Simulation summary

ferroelectric LiTaO3 (space group R3c, No. 161), Be incorporated on the Ta sublattice | DD-RSH-CAM (remark: this charge state isn't settled) | shortest Be–O bond length, q = +3: 1.52 Å | off-centre displacement of the Be atom at charge +3: 1.41 Å | shortest Be–O bond length, q = +2: 1.53 Å | off-centre displacement of the Be atom at charge +2: 1.34 Å | shortest Be–O bond length, q = +1: 1.58 Å | off-centre displacement of the Be atom at charge +1: 0.93 Å
zinc-blende GaAs, pair made of S incorporated on the As sublattice and Cu incorporated on the Ga sublattice, global-minimum configuration found for each charge state | DD-r2SCAN | relaxation volume at charge -1, Fermi level at the top of the valence band: -10.1 Å³ | relaxation volume (charge state -1, electron reservoir at the CBM): -28.3 Å³ | gradient of formation energy against tensile biaxial strain, (001) plane, charge -1, p-type limit (EF at VBM): 54 meV/% | minimum ∂E_form/∂ε over orientations, uniaxial tension along [110] with lateral relaxation, charge state -1, Fermi level at Ev: 25 meV/% | upper limit over orientations of the formation energy vs. tensile strain slope, uniaxial stress along [110], charge -1, Fermi energy at the valence band edge: 28 meV/%
wurtzite ZnO (space group P63mc), Ag on Zn's site next to Si on Zn's site, charge +2, C1 symmetry, local vibrational mode: the 2nd highest of 4 | r²SCAN | mode kinetic energy fraction on the defect Si: 0.44 | fractional contribution to the mode's kinetic energy from the larger contributor of 2 oxygen atoms 1.67 Å from the defect's silicon: 0.35 | proportion of the vibrational mode's kinetic energy carried by an O neighbour 1.67 Å away from the Si of the defect (lesser share of 2 such neighbours): 0.17 | vibration angle of the defect's Si atom with respect to the c-axis: 79 °
bilayer GaSe-type In2SSe, AbbA BccB stacking, top layer flipped relative to the bottom one so that Se faces Se, top layer Se-In-In-S from the bottom, sites labeled bottom to top, uppercase for anions and lowercase for cations | rev-vdW-DF2 (remark: not checked against measurements) | out-of-plane potential difference (top minus bottom, in vacuum): -15.9 mV | interlayer shear phonon frequency with the layers treated as rigid: 13.3 1/cm | rigid-layer compressional mode frequency: 24.6 1/cm | change in average atomic-site electrostatic potential from the bottom layer to the top layer: -15.2 mV